PBEsol gives the (101) V2Sn surface [No. 139] (slab thickness = 15.2 Å) a DOS near EF (about ±0.2 eV) of 0.827 states/eV per atom.